DFT results

## wurtzite BeO (P63mc), F on O's site next to interstitial H, charge 0, atom: Be with 1 F at 1.56 Å and 3 O at 1.62 Å, 1.6 Å from the defect
PBEsol ΔSCF on r2SCAN geometries results
remark: such values missed their lab check, which had only other elements
Be 1s binding energy shift with respect to the pristine bulk: 0.40 eV